crystal; method; result; expt.
delafossite silver indium oxide; r2SCAN0; enthalpy of formation -1.25 eV/atom; -
cubic potassium metaniobate; MS2; "c33 421 GPa; c44 98.4 GPa; c66 98.4 GPa"; C44 90 GPa (cubic perovskite)